When NbV in #221 is calculated with revPBE, the DOS within ~0.2 eV of E_F is 1.907 states/eV per atom and the Fermi-surface average of v_F is 3.847 10⁵ m/s.

We ran DFT (PBEsol) on antifluorite diberyllium carbide and found that its arithmetic mean of the Voigt and Reuss shear moduli is 238.4 GPa, its Young's modulus (Voigt–Reuss–Hill average) is 517.0 GPa, its single-crystal elastic constant C11 is 583.1 GPa, its single-crystal elastic constant C12 is 19.38 GPa and its single-crystal elastic constant C44 is 213.1 GPa. Experimentally, it has a Young's modulus of 340 GPa (ceramic, sintered).

When Cr3Sn in #223 is calculated with r2SCAN meta-GGA, the volume is 13 Å³ per atom.

We ran DFT-LDA on CsCl-type CsI in Pm-3m and found that its arithmetic mean of the Voigt and Reuss shear moduli is 10.10 GPa, its Young's modulus (Voigt–Reuss–Hill average) is 25.29 GPa, its single-crystal elastic constant C11 is 29.73 GPa, its single-crystal elastic constant C12 is 10.62 GPa, its single-crystal elastic constant C44 is 10.48 GPa and its ν_H is 0.252. As measured, it has a shear modulus of 7.1 GPa (cubic, 293 K, polycrystal average from single-crystal data), a Young's modulus of 18 GPa, a C11 of 24.5 GPa (CsCl structure, single crystal, 298 K, adiabatic, ultrasonic), a C12 of 6.6 GPa (293 K), a C44 of 6.29 GPa (CsCl type, single crystal, 298 K, adiabatic) and a Poisson's ratio of 0.26 (CsCl type).